formula & system & functional & remark & result \\
\hline
Ru on Pd's site in free-standing monolayer PdSe2 (pentagonal) & - & rev-vdW-DF2 & such values missed their lab check & (1+/0) donor level above the valence band -0.27 eV; (1+/0) donor level below the conduction band 1.66 eV; ε(+1/0) − E$_{vac}$ -5.87 eV; (0/1−) acceptor level above the valence band 0.96 eV; (0/1−) acceptor level below the conduction band 0.43 eV; ε(0/-1) − E$_{vac}$ -4.64 eV \\
amorphous Ta2O5 with 4.7 OH per nm² & reaction [C4H9S]* + MoCl5 → Cl* + [C4H9S]MoCl4 at a full inhibitor layer of butanethiol (bound by BuSH + OH* → C4H9S* + H2O; 3.1 per nm²), 1.27 nm² cell & rev-vdW-DF2//r2SCAN+rVV10 & not checked against measurements; one patch of a glass that a learned potential made; other bonds change too; the separated products may be too high; the slab has a lower form & reaction energy from the separated reactants to the separated products -0.48 eV \\